Computed values

SrPtAl intermetallic (P-62m, no. 189) (on the lattice of CaPtAl) was studied in DFT (PBEsol), where its calculated electronic band gap equals 0.00 eV.
LaZn intermetallic (Imma, no. 74) was studied in HSE06 hybrid DFT, where its calculated electronic band gap equals 0.00 eV. In the lab, LaZn (B2, Pm-3m) shows a band gap of 0 eV (a metal, no gap).
Ca2PtZn (Amm2) was studied in r2SCAN+SOC, where its calculated electronic band gap equals 0.00 eV.
V3Nb5 intermetallic (P4/mmm, no. 123) (on the lattice of V3Mo5) was studied in HSE06 hybrid DFT, where its calculated electronic band gap equals 0.00 eV.
Hg3SSeTe (Cm, no. 8) (on the lattice of Cd3SSeTe) was studied in HISS+SOC (remark: doubtful: so small a gap may close between the k-points), where its calculated electronic band gap equals 0.07 eV.
Within TASK, La4N2S3 (C2/c, no. 15) is found to have a calculated electronic band gap of 2.80 eV.
ordered In0.5Al2.5N2As (R3, no. 146) (+2.4% biaxial strain in the (0001) plane, other dimensions held) was studied in GW (G₀W₀@r2SCAN), where its calculated electronic band gap equals 1.87 eV.
ScLaNa2SeS3 (Pm, no. 6) (+2% biaxial strain in the (010) plane, other dimensions held) was studied in r2SCAN50, where its calculated electronic band gap equals 5.39 eV.
Within MS1, RbAu3S2 (rubidium gold sulfide) (P-3m1, no. 164) (on the lattice of CsAu3S2) is found to have a calculated electronic band gap of 2.22 eV.
Within HSEsol, ordered In0.25Al0.75Sb0.5As0.5 (Cm, no. 8) is found to have a calculated electronic band gap of 0.57 eV.
Ti2NbZn intermetallic (I4/mmm, no. 139) was studied in DFT (PBEsol), where its calculated electronic band gap equals 0.00 eV.
ordered GeS0.25Se0.5Te0.25 (Cmmm, no. 65) was studied in r2SCAN+SOC, where its calculated electronic band gap equals 0.00 eV.
MgCdZn2O4 (I-4m2) (+1% biaxial strain in the (001) plane) was studied in HSE06 hybrid DFT, where its calculated electronic band gap equals 1.90 eV.
Within RS-DDH, ordered Sc0.5In0.5N (P4/nmm, no. 129) is found to have a calculated electronic band gap of 1.41 eV.
Within HSE06 hybrid DFT, LaAgCdSb2 (P3m1) (at 2 GPa) is found to have a calculated electronic band gap of 0.50 eV.
Within MS0, LiNi (R-3m) (on the lattice of MgNi) is found to have a calculated electronic band gap of 0.00 eV.
Li4CaN2 (lithium calcium nitride) (I4_1/amd, no. 141) (on the lattice of Li4SrN2) was studied in HSE06 hybrid DFT, where its calculated electronic band gap equals 1.97 eV.
Within HSE06 hybrid DFT, Ta3Ga4 intermetallic (Immm, no. 71) is found to have a calculated electronic band gap of 0.00 eV.
Within PBEsol+D3(BJ), H2InCl5 (P1, no. 1) is found to have a calculated electronic band gap of 3.21 eV.
PdTl2F6 (palladium thallium fluoride) (Fm-3m, no. 225) (-2.25% uniaxial strain along [110], other dimensions held) was studied in HSE03, where its calculated electronic band gap equals 2.58 eV.
Within r2SCAN meta-GGA, Si10GeC (Cm) is found to have a calculated electronic band gap of 0.00 eV.
Within HSE06 hybrid DFT, Ca3Sc4O9 (R3) (on the lattice of Sr3Sc4O9) is found to have a calculated electronic band gap of 5.54 eV.
Within HSE12s, ordered SrAgP0.5Sb0.5 (Amm2, no. 38) (remark: doubtful) is found to have a calculated electronic band gap of 0.26 eV.
Within DFT (PBEsol), CsBe4P3 (P4/mmm) is found to have a calculated electronic band gap of 0.69 eV.